Calculated properties

NiSi (nickel monosilicide) (Pnma, no. 62), vacancy-assisted Zn migration, Si sublattice, paired with V_Si, lattice parameters b < a < c by PBEsol on r²SCAN geometries (remark: not checked against measurements) → binding energy of the solute–vacancy pair (positive values mean binding) -0.11 eV